Computed values

r²SCAN+rVV10 predicts that a neutral Zr-on-Zn antisite in ZrAgZnSn in Pmmm (cell size N_atoms = 32) has a mean density of states in a window of roughly ±0.4 eV centred on EF of 0.370 states/eV per atom. SCAN+rVV10 gives Bi substituting for Ti (site 1 of 2) in ZrTi₃N₄ in Pmmm (1-in-12 replacement) a mean density of states in a window of roughly ±0.4 eV centred on EF of 0.353 states/eV per atom. PBEsol gives PdAl₃ in P2₁/m a mean density of states in a window of roughly ±0.4 eV centred on EF of 0.277 states/eV per atom. PBEsol gives Ge substituting for C in WMo2C3 in P-62m (1 in 18) a mean density of states in a window of roughly ±0.4 eV centred on EF of 0.239 states/eV per atom. optB88-vdW gives HfZr₂NbTe₈ in P-1 a mean density of states in a window of roughly ±0.4 eV centred on EF of 0.467 states/eV per atom. AM05 gives Cd substituting for Ti in Ti₄O₅ in I4/m (1-in-16 replacement) a mean density of states in a window of roughly ±0.4 eV centred on EF of 0.418 states/eV per atom. r2SCAN predicts that a neutral vacant Ag site in Co₂AgAl₄ in R-3m (cell size N_atoms = 28) has a mean density of states in a window of roughly ±0.4 eV centred on EF of 0.474 states/eV per atom, a spin polarization near EF of -29.63 %, a total spin magnetic moment of the cell of 7.54 Bohr magnetons and a max. atomic spin moment ms of 1.107 Bohr magnetons. vdW-DF-cx predicts that Rh substituting for Ir in LaIrO₄ in P2₁/c (1-in-4 replacement) has a mean density of states in a window of roughly ±0.4 eV centred on EF of 0.721 states/eV per atom, a total spin magnetic moment of the cell of 0.001 Bohr magnetons and a max. atomic spin moment ms of 0.001 Bohr magnetons. HSE06 predicts that a neutral vacant Y site (site 2 of 2) in Y₃Au₇Ga₄ in P-1 (cell size N_atoms = 28) has a mean density of states in a window of roughly ±0.4 eV centred on EF of 0.378 states/eV per atom. LDA gives a neutral vacant Co site (16-fold site) in ZrCo₅ in F-43m (cell size N_atoms = 24) a mean density of states in a window of roughly ±0.4 eV centred on EF of 1.509 states/eV per atom, a spin polarization near EF of -59.52 %, a total spin magnetic moment of the cell of 22.6 Bohr magnetons and a max. atomic spin moment ms of 1.641 Bohr magnetons. HSE06 predicts that a neutral vacant Ti site in Ti₆Rh₇Al₁₆ in Fm-3m (cell size N_atoms = 29) has a mean density of states in a window of roughly ±0.4 eV centred on EF of 0.417 states/eV per atom. rev-vdW-DF2 predicts that Re substituting for W in TiNbWAl5 in P4/mmm (1 in 4) has a mean density of states in a window of roughly ±0.4 eV centred on EF of 0.613 states/eV per atom.